| Formula | Space group | System | Functional | Formation energy [eV] |
|---|---|---|---|---|
| W3MoS6Se2 | P-6m2 | neutral S vacancy (site 3 of 3), 36-atom cell, from the pure elements | rVV10 | 3.1 |